Simulation summary

AlH3(N(CH3)3) adsorbed on Al/Sc-terminated Al3Sc(111) precovered with 16.4 Al per nm² (surface cell area 1.16 nm²) was studied in RPBE//rev-vdW-DF2 (remark: the same calculation in rev-vdW-DF2 missed its lab check on clean surfaces; the surface itself rearranges; an adsorbed state may be short-lived; it may split as it lands), where its adsorption energy difference from the bare surface (positive if weaker) equals 0.21 eV.

atomic I adsorbed on Ru/Si-terminated CsCl-type RuSi(110) precovered with 2.9 Me-amd per nm² (1.7 nm² cell, Me-amd: N,N'-dimethylacetamidinate) was studied in RPBE//rev-vdW-DF2 (remark: the same calculation in rev-vdW-DF2 missed its lab check on clean surfaces; the layer rearranges into a higher form than its reference, and a lower one may exist), where its ΔE$_{ads}$ (negative for stable adsorption) equals -1.52 eV.

Within scalar-relativistic Hartree-Fock, an isolated neutral Li–As atom pair (pair energy minus the sum of the isolated-atom energies, lowest state found) (remark: not checked against measurements) is found to have a two-body interaction energy at 1.4 Å separation of 6.801 eV, a two-body interaction energy at 1.5 Å separation of 4.688 eV, a two-body interaction energy at 1.6 Å separation of 3.147 eV, a two-body interaction energy at 1.8 Å separation of 1.271 eV and a two-body interaction energy at 2 Å separation of 0.079 eV.

a bilayer of α-In2Se3 (fourfold side down) on α-In2Se3 (fourfold side up) sliding from AcBbA BcCaB to AcBbA CaAbC stacking (at -2% biaxial strain, sites lettered from the bottom, anions in capitals) was studied in optB86b-vdW (remark: not checked against measurements; a layer's own planes slip at some shifts, so it may keep its form only by symmetry; sensitive to the choice of valence shells), where its shear domain wall energy (Frenkel-Kontorova model) equals 0.597 eV/nm, its line energy of a tensile domain wall in the Frenkel-Kontorova model equals 1.132 eV/nm and its width of a tensile domain wall in the Frenkel–Kontorova model equals 6.76 nm.

Ca$_2$Rh$_5$B$_4$ (Fmmm, no. 69) (crystal structure from r²SCAN, cell edges a, b, c in order of increasing length) was studied in LAK, where its specific Sharvin conductance, (001) plane equals 0.432 ×10¹⁵ S/m², its specific Sharvin conductance, (100) plane equals 0.408 ×10¹⁵ S/m², its specific Sharvin conductance, (010) plane equals 0.368 ×10¹⁵ S/m², its specific Sharvin conductance, (110) plane equals 0.407 ×10¹⁵ S/m², its specific Sharvin conductance, (101) plane equals 0.416 ×10¹⁵ S/m² and its specific Sharvin conductance, (011) plane equals 0.423 ×10¹⁵ S/m².

near-interfacial oxygen vacancy in the Al$_2$O$_3$/GaN(0001) system (4.8 Å into the amorphous Al2O3 from interface 1, the Ga face, (0001), of GaN against Al2O3, total charge +1, reaction: H in the O vacancy → the vacancy + H on a nearby anion) was studied in HSE06 + transition-state theory with a kT/h prefactor (remark: one path at one site in one model; not checked against measurements), where its common logarithm of the forward rate coefficient in s⁻¹, with zero-point correction, at 125 °C equals -11.8, its common logarithm of the forward rate coefficient in s⁻¹, with zero-point correction, at 400 °C equals -1.5, its log10 k$_r$ (s⁻¹, ZPE-corrected, T = 125 °C) equals -1.3 and its log10 k$_r$ (s⁻¹, ZPE-corrected, T = 400 °C) equals 4.8.

Within HSE06 ΔSCF on r2SCAN geometries, an In atom (with a share of the trapped electrons; neighbours O at 2.15, 2.21 and 2.26 Å; nearest metal Zn at 3.05 Å; 1.56 Å from the defect) at an O vacancy (charge 0; the missing O was bonded to 2 In and 1 Zn; nearest metals In at 1.6 Å, In at 1.9 Å, Zn at 3.4 Å, Zn at 3.4 Å and Zn at 3.5 Å) in low-density a-InGaZnO$_4$ (ρ = 5.53 g/cm³) (remark: not checked against measurements; a learned potential made the glass) is found to have a core-electron binding energy shift ΔCEBE of In 3d from the In mean in the defect-free film of -0.23 eV.

An ordered monolayer of the thiol C11H24S (R-SH → RS* + H*, R = undecyl, H* on a surface anion) on adsorbate-free monoclinic ZrO$_2$($\bar{1}$11) surface (2.25 molecules/nm², 1 per cell) was studied in rev-vdW-DF2 (remark: this kind of calculation missed its lab check), where its adlayer thickness from the outermost atom of the uncoated surface to that of the adsorbates, disregarding hydrogen equals 7.1 Å.

the formation of Mo(NH$_2$NH)(OH)F$_4$ from MoOF$_4$ and N$_2$H$_4$ via gas-phase addition was studied in CCSD(T)//ωB97X-D3(BJ) (remark: not checked against measurements), where its molar reaction enthalpy Δ$_r$H at T = 298 K equals 0.3 kJ mol⁻¹.

Within HSE06, Cl_O in amorphous In-Ga-Zn-O (In:Ga:Zn = 1:3:6) (site: O, original coordination: 4 Zn (1.93, 1.98, 2.00, 2.11 Å)) (remark: a learned potential made the glass; not checked against measurements; one site in one model) is found to have a trap depth E$_c$ − E$_t$ (+/−) of -0.96 eV.

Within harmonic transition-state theory on rev-vdW-DF2, the surface reaction MoBr$_2$_ad → MoBr_ad + Br_ad on Si-terminated MoSi$_2$(112) (tetragonal phase) in the presence of 12.1 coadsorbed O per nm² (surface cell area 1.24 nm²) (remark: this method missed its lab check on clean surfaces' barriers; the surface itself rearranges; a bond is so stretched that an adsorbate may be little more than its pieces; the layer has a lower arrangement that the search missed; the saddle has no imaginary mode on a rigid slab; may include a further rebuilding of the surface) is found to have a log10 of the forward rate constant in s⁻¹ at 200 °C of 4.2, a log10 of the forward rate constant in s⁻¹ at 300 °C of 5.7 and a log10 of the forward rate constant in s⁻¹ at 400 °C of 6.7.

one chromium atom on free-standing monolayer 1H-MoS$_2$ with a vacancy of one molybdenum and all its six sulfur neighbours was studied in HSE06+rVV10 on r2SCAN+rVV10 geometries (remark: the same calculation in r2SCAN+rVV10 missed its lab check; the empty opening is metastable), where its −ΔE$_{ads}$ at the most stable site, relative to the free atom equals 4.83 eV and its energy of the lowest-energy site referenced to the adatom on the pristine sheet equals -3.61 eV.